{"formula": "Heusler Fe2GaV", "case": "-2.25% (001) biaxial strain", "xc": "r2SCAN meta-GGA", "volume [Å³ per atom]": 11.0}
{"formula": "trigonal CdTiTeO6", "sg": "#149", "xc": "DD-RSH-CAM", "calculated smallest direct gap [eV]": 5.710}